| Formula | Symmetry | Case | Functional | Remark | Result |
|---|---|---|---|---|---|
| SnGeSe₂ | P4/mmm, tetragonal | - | r2SCAN meta-GGA | - | lattice parameter a 4.125 Å; c 5.833 Å; ρ 5.843 g/cm3; mean nearest-neighbour distance 2.916 Å |
| NiCoP | P4/nmm, tetragonal | +3% biaxial strain in the (100) plane | OFR2 | doubtful: the average over energy may be far from the value at the Fermi level itself, and can even change the other way | average DOS within approximately ±0.2 eV of the Fermi level 0.233 states/eV per atom |
| NbMoB2 | Amm2 | - | RPA@r²SCAN | - | ΔHf -0.7 eV/atom |
| Ga₄CdSb₄S | R3m, rhombohedral | +0.8% uniaxial strain along [11-20] | vdW-DF2 | - | cell volume per atom 32 Å^3/atom |
| LiVPtHg | F-43m | - | HSE06 hybrid DFT | - | computed energy band gap 0.8 eV |
| Zn₄Ag₅ | I4/mmm, tetragonal | - | BEEF-vdW | - | average DOS within approximately ±0.2 eV of the Fermi level 0.259 states/eV per atom |
| SnSc₂MgO₆ | P6̄m2, hexagonal | - | HSE06 hybrid DFT | - | cell volume per atom 12 Å^3/atom |
| W₅Ti₇ | Cmmm, orthorhombic | - | EAM (force field) | - | cell volume per atom 17 Å^3/atom |
| Ag₃RuNb₂ | P6₃/mmc, hexagonal | - | PET-OMat-S (machine-learned potential) | without LO-TO splitting | ω_max(Γ) 341 cm-1 |
| InCdLiSe₃ | Cm, monoclinic | +2% biaxial strain in the (010) plane | r2SCAN meta-GGA | - | ΔE vs. the undeformed cell 4.439 meV per atom; mean in-plane stress σ∥ (positive = tensile) 1.294 GPa |
| WPtS3Se | P3m1 | - | HSE06 hybrid DFT | doubtful: it includes the strain energy of another functional's geometry | ΔHf -0.4 eV/atom |
| RbY2TlSe4 | P-6m2 | - | DFT-LDA | doubtful: it includes the strain energy of another functional's geometry | ΔHf -1.6 eV/atom |
| AcKCl₄ | Fd3̄m, cubic | - | MACE-MPA-0 (machine-learned potential) | - | ΔHf -2.4 eV/atom |
| TiNiSi2 | Cmcm | - | r²SCAN+rVV10 | - | cell volume per atom 13 Å^3/atom |
| C₅H₈F₄N₂O | C2/c, monoclinic | - | HSE06 hybrid DFT | - | computed energy band gap 6.4 eV |
| CoCdCsH₆ | P312, trigonal | at 12 GPa | HSE06 hybrid DFT | - | computed lowest direct bandgap 4.219 eV; direction-averaged hole mass mh (harmonic mean) 0.660 m0 |